According to SCAN, tetragonal RuSi₂ (space group P4/mmm) has a density of electronic states g(E) within roughly 0.4 eV on either side of the Fermi level of 0.265 states/eV per atom.

According to rMS-RPBEl, orthorhombic trititanium aluminide (space group Pmmn) has a density of electronic states g(E) within roughly 0.4 eV on either side of the Fermi level of 0.975 states/eV per atom.

At the revTPSS level, orthorhombic MgIr₂Sn₂ (space group Pmmn) shows a density of electronic states g(E) within roughly 0.4 eV on either side of the Fermi level of 0.401 states/eV per atom.

At the r²SCAN level, Zr2Ta2SeSTe6 (space group P3m1) (1 + 1 superlattice) shows a density of electronic states g(E) within roughly 0.4 eV on either side of the Fermi level of 0.417 states/eV per atom.

At the LAK level, BaSr3In4P4 (space group I4mm) shows a density of electronic states g(E) within roughly 0.4 eV on either side of the Fermi level of 0.228 states/eV per atom.

According to TASK, tetragonal Ta₂VRu (space group P4/mmm) has a density of electronic states g(E) within roughly 0.4 eV on either side of the Fermi level of 0.506 states/eV per atom.

At the r²SCAN level, tetragonal NbSnAs (space group P4/nmm) shows a density of electronic states g(E) within roughly 0.4 eV on either side of the Fermi level of 0.314 states/eV per atom.

According to HSE, trigonal YLu (space group P3̄m1) (2/2 superlattice) has a density of electronic states g(E) within roughly 0.4 eV on either side of the Fermi level of 1.384 states/eV per atom, a Hill-averaged shear modulus GH of 25.36 GPa, an E_Hill of 63.27 GPa, a Poisson's ratio (Hill) of 0.248, a longitudinal sound speed in the polycrystalline material of 3.327 km/s and a speed of sound (shear waves, polycrystal) of 1.927 km/s.

According to r²SCAN, tetragonal BaSrMg₄Cu₂In₂ (space group P4mm) (2/2 superlattice) has a density of electronic states g(E) within roughly 0.4 eV on either side of the Fermi level of 0.629 states/eV per atom.

According to HSE, orthorhombic Mg₄La₆GaSn (space group Cmmm) (1/1 superlattice) has a density of electronic states g(E) within roughly 0.4 eV on either side of the Fermi level of 0.621 states/eV per atom.

According to GGA-PBEsol, tetragonal Ta₂Rh₂CuAu (space group P4mm) (1/1 superlattice) has a density of electronic states g(E) within roughly 0.4 eV on either side of the Fermi level of 0.619 states/eV per atom.

According to r²SCAN, orthorhombic Hf₂ZrTaW₄Si₄ (space group Amm2) (1/1 superlattice) has a density of electronic states g(E) within roughly 0.4 eV on either side of the Fermi level of 0.618 states/eV per atom.

According to WC, cubic zinc selenide (space group Fm3̄m) has a density of electronic states g(E) within roughly 0.4 eV on either side of the Fermi level of 0.356 states/eV per atom.

At the GGA-PBEsol level, tetragonal MgPt₂In (space group P4/mmm) shows a density of electronic states g(E) within roughly 0.4 eV on either side of the Fermi level of 0.284 states/eV per atom.

According to vdW-DF2, tetragonal Li₂RuIrNi₂Ga₂ (space group P4̄m2) (2/2 superlattice) has a density of electronic states g(E) within roughly 0.4 eV on either side of the Fermi level of 0.591 states/eV per atom.

According to r2SCAN+D3(BJ), NbVSe4 (space group R3m) (2 + 2 superlattice) has a density of electronic states g(E) within roughly 0.4 eV on either side of the Fermi level of 0.454 states/eV per atom, a DOS spin polarization near EF of 22.66 % and a largest atomic spin magnetic moment of 1.306 Bohr magnetons.

At the GGA-PBEsol level, cubic Y₂AgMg (space group Fm3̄m) shows a density of electronic states g(E) within roughly 0.4 eV on either side of the Fermi level of 1.082 states/eV per atom.

At the GGA-PBEsol level, orthorhombic Zr₄In₂AlGa (space group Cmmm) (2/2 superlattice) (remark: doubtful: the k-mesh, or the interpolation on it, may be too coarse) shows a density of electronic states g(E) within roughly 0.4 eV on either side of the Fermi level of 0.673 states/eV per atom.

According to GGA-PBEsol, orthorhombic CaNiPdGeSi (space group Pma2) (2/2 superlattice) has a density of electronic states g(E) within roughly 0.4 eV on either side of the Fermi level of 0.517 states/eV per atom.

According to BEEF-vdW, tetragonal Zr₃CuAuIn (space group P4/mmm) (1/1 superlattice) has a density of electronic states g(E) within roughly 0.4 eV on either side of the Fermi level of 0.969 states/eV per atom.

According to HSE, orthorhombic MnCu₅ (space group Amm2) (remark: not the ground state) has a density of electronic states g(E) within roughly 0.4 eV on either side of the Fermi level of 0.258 states/eV per atom, a DOS spin polarization near EF of -9.22 % and a largest atomic spin magnetic moment of 4.279 Bohr magnetons.

At the LDA level, orthorhombic LaYIr₂Zn (space group Pmmm) (1/1 superlattice) shows a density of electronic states g(E) within roughly 0.4 eV on either side of the Fermi level of 0.599 states/eV per atom.

According to HSE, tetragonal RuCoCuGa (space group P4mm) has a density of electronic states g(E) within roughly 0.4 eV on either side of the Fermi level of 0.346 states/eV per atom, a DOS spin polarization near EF of -26.89 % and a largest atomic spin magnetic moment of 1.871 Bohr magnetons.

According to TASK, tetragonal MoPdCoNiGe₂ (space group P4mm) (1/1 superlattice) (remark: doubtful: the average over energy may be far from the value at the Fermi level itself, and can even change the other way) has a density of electronic states g(E) within roughly 0.4 eV on either side of the Fermi level of 0.770 states/eV per atom.